Computed values

[r²SCAN] Sn8S3Se4Te (P4/mmm): volumetric mass density = 5.753 g/cm^3, average nearest-neighbor distance = 2.932 Å, cell length a = 4.234 Å, c-axis length = 23.98 Å, mean Sn-site bond distance (CN = 6) = 2.996 Å
[HSEsol] Ge4Se3Te, 2D slab: calculated electronic band gap = 1.1 eV
[PET-OMAD-S (machine-learned potential)] SrTa2O6 (strontium metatantalate) (P4/mmm, tetragonal), biaxially strained by -1% in the (001) plane: E_strained − E_unstrained = 3.805 meV per atom, mean in-plane normal stress in the tension-positive convention = -4.537 GPa
[GGA-PBEsol] SnGePb6 (Pmm2, orthorhombic): volume = 38 Å^3/atom
[PET-OMat-S (machine-learned potential)] CeK2F6 (P-62m, hexagonal): K0 = 43 GPa
[SCAN+rVV10] Sc2Se2Te (Immm, orthorhombic): orientationally averaged effective hole mass (harmonic average) = 0.249 m_0
[GGA-PBEsol] AlLa3O6 (R-3, rhombohedral), at a pressure of 9 GPa: average electron effective mass = 1.32 m_0
[r²SCAN] Cu2CdSiTe4 (C2): median ħω of optical transitions = 3.539 eV, energy per atom referenced to the I-42m atomic arrangement = 18.18 meV per atom
[GGA-PBEsol] Cu3Ge (P63/mmc): electronic density of states near the Fermi level (within about 0.2 eV) = 0.261 states/eV per atom
[r²SCAN] AuBaGe3 (I4mm, tetragonal): electronic density of states near the Fermi level (within about 0.2 eV) = 0.227 states/eV per atom
[r²SCAN] SrBaSe2O8 (P-3m1, trigonal), using the BaSrS2O8 cell parameters: K0 = 78 GPa
[GGA-PBEsol] Pd3Y2Zn (P4/mmm, tetragonal): volume = 18 Å^3/atom